DFT results

GaP (gallium(III) phosphide) / PBE0 / theoretical band gap: 2.98 eV [expt.: band gap 2.25 eV (zincblende, 300 K)]
ZrCuSi2 [P4/nmm, tetragonal], ε_biax = -2% in the (001) plane / LDA (VWN) / theoretical band gap: 0.00 eV
L12 PdAu3, uniaxially strained by +3% along [001], zero transverse strain / WC / theoretical band gap: 0.00 eV
ordered MoS0.5SeTe0.5 [P3m1, trigonal], ε_biax = +1% in the (0001) plane / GW (G₀W₀@PBE) (remark: doubtful) / theoretical band gap: 0.49 eV
α-GeTe [R3m], +2.4% uniaxial strain along [0001], other dimensions held / HSE06@PBE (remark: doubtful: the step to a band edge, which was taken from another method's bands, may not hold here) / theoretical band gap: 0.70 eV [expt.: unstrained GeTe (R3m): optical gap 0.8 eV (crystalline, approximate absorption edge, probably Burstein-shifted above the true gap)]
Na2ScBiSb [P4/nmm, tetragonal], at 2 GPa / rVV10 / theoretical band gap: 0.00 eV
ZrV2N3 [Immm, orthorhombic], in the ZrTi2N3 lattice / GGA-PBE / theoretical band gap: 0.00 eV
ZrSnS4, 2D sheet / HSE06 hybrid DFT / theoretical band gap: 1.18 eV
Ni3Si (trinickel silicide) [Fm-3m, cubic] / r2SCAN meta-GGA / theoretical band gap: 0.00 eV [expt.: Ni3Si (Pm-3m): band gap 0 eV (metallic, no gap)]
TaWAl4 [Cmmm, orthorhombic], in the TaWSi4 lattice / GGA-PBE / theoretical band gap: 0.00 eV
InGaAl2S5O [P1, triclinic], ε_biax = +3% in the (001) plane / HSE06 hybrid DFT / theoretical band gap: 2.00 eV
AlB3Sb4 [P-43m, cubic] / RPBE+D3(BJ) (remark: doubtful: the gap is so narrow that the bands may be crossed or inverted) / theoretical band gap: 0.06 eV
Pb3HfZr2O9 [Cmmm, orthorhombic] / LAK / theoretical band gap: 3.10 eV
Cs2ReCl6 (cesium hexachlororhenate) [Fm-3m, cubic] / HSE03 / theoretical band gap: 2.59 eV
AuCu3As2 [P-4m2, tetragonal] / RPBE / theoretical band gap: 0.00 eV
Sr2TiMnO6 [P4/mmm, tetragonal], P4/mmm ordering, 67% unlike pairs / DFT-LDA / theoretical band gap: 0.00 eV
ZrTaC2 [P4/mmm, tetragonal] / TPSS / theoretical band gap: 0.00 eV
ordered Ge1.5Si1.5N4 [P-6, hexagonal], uniaxial [11-20] strain of -3% / GGA-PBEsol / theoretical band gap: 3.25 eV
V3ReS8 [Pmm2, orthorhombic] / r2SCAN+D3(BJ) / theoretical band gap: 0.00 eV
NbZrSi2O8 [I-4m2], +3% biaxial strain in the (110) plane, other dimensions held / GGA-PBE / theoretical band gap: 0.00 eV
H4ScNF4 [I4/mcm, tetragonal], at 2 GPa / DFT-LDA / theoretical band gap: 6.01 eV
Ti3MoN2 [Imm2, orthorhombic], uniaxial [001] strain of +1.5% / r2SCAN meta-GGA / theoretical band gap: 0.00 eV
ScGaO3 [R3c, rhombohedral], uniaxial [0001] strain of -1% / GW (G₀W₀@PBE) / theoretical band gap: 5.66 eV
Ba2LaRuO6 [P-1], +1% uniaxial strain along [100] / HSE06@PBE / theoretical band gap: 2.15 eV
rock salt silver(I) chloride, initial space group P21/m / GGA-PBEsol / theoretical band gap: 0.72 eV [expt.: band gap 3.2 eV (rock-salt, 300 K, indirect)]
ZnCl2 (zinc dichloride) [C2/m, monoclinic] / DFT-LDA / theoretical band gap: 3.85 eV
cubic strontium stannate [Pm-3m, cubic], at 2.5 GPa / PBE0 / theoretical band gap: 4.11 eV [expt.: SrSnO3 (Pnma) at ambient pressure: band gap 4.16 eV]
ordered PbHf0.5Ti0.5O3 [P4/mmm, tetragonal] / HSE06 hybrid DFT / theoretical band gap: 2.84 eV
AlBN2 [P3m1] / HSE06@PBE / theoretical band gap: 5.27 eV
H12CuSnN2O6 [P-1], -3% biaxial strain in the (100) plane / HSE06 hybrid DFT / theoretical band gap: 3.97 eV
CuFeS2O8 [C2/m] / GGA-PBE / theoretical band gap: 0.00 eV
BiSbSTe2, 2D sheet, biaxial in-plane strain ε = +3% / GGA-PBEsol / theoretical band gap: 0.50 eV